Computed values

DFT (PBEsol) predicts that the (111) surface of Ru3Sb (Pm-3m) (6.8 Å film) has a mean distance to the nearest neighbour of 2.670 Å, a distance between the film's outermost nuclei of 4.656 Å and a shortest distance between two atoms of 2.648 Å.

PBE+D3(BJ) gives a sheet of Ge3Si3P4As2 (Cm) (1 layer) a mean distance to the nearest neighbour of 2.323 Å, a height between the outermost atoms of 4.993 Å, a lattice constant a of 3.615 Å and a lattice constant b of 20.95 Å.

DFT (PBEsol) predicts that the (100) surface of Pt4Pd (C2/m) (12.0 Å film) has a mean distance to the nearest neighbour of 2.683 Å, a distance between the film's outermost nuclei of 10.76 Å and a shortest distance between two atoms of 2.654 Å.

DFT (PBE) gives the (10-11) surface of CaZn2Sb2 (P-3m1) (6.9 Å film) a mean distance to the nearest neighbour of 2.750 Å, a distance between the film's outermost nuclei of 4.218 Å and a shortest distance between two atoms of 2.607 Å.

DFT (LDA) predicts that a (010)-oriented LiSbSe$_2$ surface (Cm, #8) (8.4 Å slab) has a mean distance to the nearest neighbour of 2.569 Å, a distance between the film's outermost nuclei of 5.585 Å and a shortest distance between two atoms of 2.512 Å.

DFT (PBEsol) gives a (11$\bar{2}$0)-oriented CaMn$_2$P$_2$ surface (P$\bar{3}$m1, #164) (7.5 Å slab) a mean distance to the nearest neighbour of 2.346 Å, a distance between the film's outermost nuclei of 5.667 Å and a shortest distance between two atoms of 2.223 Å.

DFT (PBEsol) gives an atomically thin sheet of SnGeBi$_3$SbSe$_8$ a mean distance to the nearest neighbour of 2.790 Å, a height between the outermost atoms of 10.55 Å, a lattice constant a of 4.059 Å, a lattice constant b of 7.029 Å, a mean distance from Bi to its 6 nearest neighbours of 2.943 Å and a mean distance from Sb to its 6 nearest neighbours of 2.896 Å.

DFT (PBE) predicts that a (11$\bar{2}$0)-oriented alpha-MnTe surface (4.2 Å slab) (remark: not the ground state) has a mean distance to the nearest neighbour of 2.776 Å, a distance between the film's outermost nuclei of 2.952 Å and a shortest distance between two atoms of 2.776 Å.

PBE+D3(BJ) predicts that an atomically thin sheet of InGaTe$_2$ (P6$_3$mc, #186) (3L) has a mean distance to the nearest neighbour of 2.690 Å, a height between the outermost atoms of 22.44 Å and a mean spacing of the layers of 8.559 Å.

DFT (PBEsol) predicts that the (11-20) surface of AuCu3 (R-3m) (4.0 Å film) has a mean distance to the nearest neighbour of 2.475 Å, a distance between the film's outermost nuclei of 2.898 Å and a shortest distance between two atoms of 2.336 Å.

DFT (PBE) predicts that the (10-11) surface of CaAl2Si2-type BaCd2As2 (P-3m1) (3.5 Å film) has a mean distance to the nearest neighbour of 2.809 Å, a distance between the film's outermost nuclei of 1.340 Å and a shortest distance between two atoms of 2.685 Å.

DFT (LDA) gives a (11$\bar{2}$0)-oriented Hg$_3$S$_2$Te surface (P3m1, #156) (4.3 Å slab) a mean distance to the nearest neighbour of 2.493 Å, a distance between the film's outermost nuclei of 3.086 Å and a shortest distance between two atoms of 2.438 Å.

PBE+D3(BJ) predicts that an atomically thin sheet of ScNbS$_4$ (P2/m, #10) (1-layer) has a mean distance to the nearest neighbour of 2.463 Å, a height between the outermost atoms of 2.916 Å, a lattice constant a of 3.497 Å and a lattice constant b of 6.142 Å.

DFT (PBEsol) predicts that a (001)-oriented MnP surface (Pnma, #62) (11.6 Å slab) has a mean distance to the nearest neighbour of 2.254 Å, a distance between the film's outermost nuclei of 10.87 Å and a shortest distance between two atoms of 2.236 Å.

DFT (PBEsol) gives the (010) surface of Ge2SiC (Cm) (7.9 Å film) a mean distance to the nearest neighbour of 2.047 Å, a distance between the film's outermost nuclei of 6.712 Å and a shortest distance between two atoms of 1.809 Å.

DFT (PBEsol) gives a (110)-oriented RePtS$_2$Te$_2$ surface (Imm2, #44) (10.2 Å slab) a mean distance to the nearest neighbour of 2.418 Å, a distance between the film's outermost nuclei of 7.498 Å and a shortest distance between two atoms of 2.223 Å.

DFT (PBE) gives the (11-20) surface of In5P4As (R3m) (8.5 Å film) a mean distance to the nearest neighbour of 2.565 Å, a distance between the film's outermost nuclei of 7.206 Å and a shortest distance between two atoms of 2.544 Å.

DFT (PBE) predicts that a (11$\bar{2}$0)-oriented SrIn$_2$SbP surface (P6$_3$mc, #186) (6.6 Å slab) has a mean distance to the nearest neighbour of 2.742 Å, a distance between the film's outermost nuclei of 5.018 Å and a shortest distance between two atoms of 2.508 Å.

DFT (PBE) predicts that a (11$\bar{2}$0)-oriented MnNiAl surface (P6$_3$/mmc, #194) (4.1 Å slab) has a mean distance to the nearest neighbour of 2.502 Å, a distance between the film's outermost nuclei of 2.519 Å and a shortest distance between two atoms of 2.470 Å.

DFT (LDA) gives a (110)-oriented WAs surface (I4$_1$md, #109) (3.5 Å slab) a mean distance to the nearest neighbour of 2.470 Å, a distance between the film's outermost nuclei of 3.036 Å and a shortest distance between two atoms of 2.448 Å.

DFT (PBEsol) gives a (010)-oriented TiGeSi surface (P2$_1$/c, #14) (9.8 Å slab) a mean distance to the nearest neighbour of 2.515 Å, a distance between the film's outermost nuclei of 8.818 Å and a shortest distance between two atoms of 2.403 Å.

DFT (PBEsol) gives a (11$\bar{2}$0)-oriented FePt surface (R$\bar{3}$m, #166) (8.1 Å slab) a mean distance to the nearest neighbour of 2.562 Å, a distance between the film's outermost nuclei of 6.614 Å and a shortest distance between two atoms of 2.479 Å.

DFT (PBEsol) predicts that a (010)-oriented TaNb$_2$C$_3$ surface (Immm, #71) (8.9 Å slab) has a mean distance to the nearest neighbour of 2.125 Å, a distance between the film's outermost nuclei of 6.750 Å and a shortest distance between two atoms of 2.039 Å.

DFT (PBEsol) gives a (100)-oriented GaAl$_2$P$_2$N surface (Imm2, #44) (7.2 Å slab) a mean distance to the nearest neighbour of 2.114 Å, a distance between the film's outermost nuclei of 6.063 Å and a shortest distance between two atoms of 1.855 Å.